| crystal | system | theory | remark | result |
|---|---|---|---|---|
| a-SiO2 with a surface OH coverage of 4.1 per nm² | reaction [C2H3O2]* + Mo(C6H6)2 → [C2H3O2]Mo(C6H6)* + C6H6 at a full inhibitor layer of acetic acid (bound by AcOH + OH* → C2H3O2* + H2O; 3.4 per nm²), less one molecule per cell,, 1.45 nm² surface unit cell | r2SCAN+rVV10 | not checked against measurements; a structure isn't fully relaxed; from a constrained structure, not a true saddle; one patch of a glass that a learned potential made; the slab has a lower form | ΔETS (vs. separated reactants) 1.20 eV |
| amorphous InGaZnO4 (cooled at 3 K/ps) | Ga atom (neighbours O at 1.79, 1.85, 1.89 and 1.92 Å; nearest metal Zn at 2.82 Å; 4.07 Å from the defect) at an O vacancy holding one H (charge 0; as H on metal; the missing O was bonded to 1 In, 1 Ga and 1 Zn; nearest metals Zn at 1.7 Å, In at 2.0 Å, Ga at 2.4 Å, Ga at 3.4 Å and Ga at 3.6 Å) | DFT (r2SCAN) | not checked against measurements; a learned potential made the glass; this method's Ga and In couplings were 30 to 70% too small in two measured radicals; the isotropic part lacks core polarization; this form is never the stable one in HSE06 | isotropic hyperfine coupling a_iso of gallium-69 47.8 MHz; principal hyperfine parameter Aii(⁶⁹Ga), smallest by absolute value 45.6 MHz; intermediate-magnitude principal value of the ⁶⁹Ga hyperfine tensor 45.9 MHz; ⁶⁹Ga hyperfine coupling Azz (largest-magnitude principal value) 51.7 MHz |
| Ru(0001), with a quarter layer of O in hcp hollows (2×2) | surface Ru atom (bonded to O and 9 Ru, and to C and Co of the adsorbate; 1.1 Å below the adsorbate-free surface's top heavy atom; one of 2 alike) beside intact adsorbed CoCp(CO)2, coverage 0.99 per nm² | r2SCAN on r2SCAN+rVV10 geometries | - | atoms-in-molecules (AIM) charge on Ru in the ground state 0.27 e; final-state Bader charge of Ru, including the core-hole charge -0.05 e |
| bare m-HfO2(-111) surface | etch step CF4(g) → CF3 (on 1 O) + F (on 1 Hf) (CF4 breaking its C-F bond), surface unit cell of 1.31 nm² | r2SCAN+rVV10 | - | transition-state Bader charge of the reacting Hf atom 2.76 e; transition-state Bader charge of the reacting O atom -1.16 e; transition-state Bader charge of the reacting C atom 2.39 e; transition-state Bader charge of the reacting F atom -0.63 e |
| surface-hydroxylated (0001) α-Al2O3 (areal density of bridging OH = 15.3 nm⁻²) | surface O atom (bonded to H and Al, and to Ta of the adsorbate; donating an H bond to O; 0.8 Å above the adsorbate-free surface's top heavy atom) beside intact adsorbed TaCl5, adsorption density 0.73 nm⁻² | r2SCAN+rVV10 | a bond of the surface opens | O-H bond distance 1.00 Å; O-Al bond distance 2.20 Å; O–Ta bond length to the adsorbate 2.03 Å; H···O hydrogen-bond length (as donor) 1.75 Å |
| hydrogenated amorphous silicon carbonitride (SiCN:H) with 21% H (modelled as Si46N32C26H28) | one NO molecule | PBE0-D3(BJ) on r2SCAN+rVV10 geometries | not checked against measurements; the glass is a bond-switching model; the search can miss sites where the gas takes an electron or reacts; for the intact gas, which may also react with the glass; in some cells the gas is partly an ion, which semilocal DFT favours, or another electronic state may be lower | solution energy E_sol at the lowest-energy site (gas-phase reference, negative = bound, median over 5 simulation cells) -0.21 eV |